{"compound": "α-cristobalite SiO₂(101) slab with 4.9 single Si–OH groups per square nanometer of surface", "system": "reaction Zn-O-H* + ZnEt2 → Zn-O-ZnEt* + C2H6 (next cycle's ligand exchange; following O-H* + ZnMe2 → O-ZnMe* + CH4 and then O-ZnMe* + H2O → O-Zn(OH)* + CH4; the grafted Zn is bonded to one O and one OH of the surface), 1.63 nm² supercell", "method": "transition-state theory on HSE06-D3(BJ)//r2SCAN+rVV10", "remark": "r2SCAN+rVV10 missed its lab check on barriers; a barrierless path may exist; the reference surface relaxed to a lower form", "log10(k/s⁻¹) from the adsorbed state at 300 °C": 3.2, "log10(k/s⁻¹) from the adsorbed state at 400 °C": 4.6}